Computed values

- AlB2-type NbB2 (space group P6/mmm): r²SCAN+D3(BJ)+SOC density of states within about 0.2 eV of the Fermi level 0.324 states/eV per atom, mean Fermi velocity 8.660 10⁵ m/s
- tetragonal lanthanum phosphide (La₂P) (space group I4₁/amd, No. 141): DFT-PBEsol density of states within about 0.2 eV of the Fermi level 1.237 states/eV per atom, shear modulus (Hill average) 23.75 GPa, Young's modulus (Hill average) 60.27 GPa, elastic constant C11 141.4 GPa, elastic constant C12 11.31 GPa, elastic constant C13 13.27 GPa
- trigonal GeHf₂Te₃ (space group P-3m1, No. 164): WC density of states within about 0.2 eV of the Fermi level 0.710 states/eV per atom
- hexagonal intermetallic SrCu₂Al₃ (space group P6/mmm, No. 191): MS2 density of states within about 0.2 eV of the Fermi level 0.310 states/eV per atom